Computed values

At the PBEsol on HSE06 geometries level, the nitrogen self-interstitial (N_i) in gallium mononitride (charge 0, spin 1/2, about Cs symmetry, nucleus: Ga with 4 N at 1.89 to 1.94 Å, 2.63 Å from the atom with the most spin, mean of 2 alike) (remark: the isotropic part lacks core polarization) shows an isotropic ⁶⁹Ga hyperfine coupling a of 206 MHz and an axial ⁶⁹Ga hyperfine coupling b (A∥ = a + 2b) of 23.0 MHz.